First-principles data

Mg2FeRu(P2O7)2 [P-1] | r2SCAN+rVV10 | elastic shear modulus 59 GPa | modulus of elasticity 153 GPa
YCaLi₃SiN₄ [#12], (100) face | DFT (r2SCAN) | specific surface energy 1.1 J m⁻²
Mo₄PoTe₇ [#164] | r2SCAN+rVV10 | magnetic moment per atom 0.0 μB per atom
Zn₂HgSi₃As₆ [#33] | DFT (r2SCAN) | magnetic moment per atom 0.0 μB per atom
Ta₁₂Lu₄O₃₅S [#8] | r2SCANh | V/N 12 Å3/atom
niobium molybdenum sulfide Nb₄MoS₄ [#87] | DFT (r2SCAN) | magnetic moment per atom 0.0 μB per atom
CaPd₄Al intermetallic [#123] | r2SCAN, harmonic | lowest Γ-point optical phonon frequency (r2SCAN, negative if imaginary) 65 1/cm | frequency of the top phonon branch at Γ at the r2SCAN level, ignoring LO-TO splitting 339 1/cm | r2SCAN frequency of the softest cell-doubling mode (imaginary shown as negative) 37 1/cm | frequency of the most unstable phonon mode from r2SCAN (negative, or 0 if all modes are stable) 0 1/cm | highest phonon frequency calculated with r2SCAN 372 1/cm | average phonon frequency ⟨ω⟩ calculated with r2SCAN 160 1/cm
14H-SiC [P3m1] | G0W0 from r2SCAN | calculated lowest direct energy gap at the G0W0 level including spin–orbit interaction 4.25 eV | calculated G0W0+SOC direct–fundamental gap difference 1.21 eV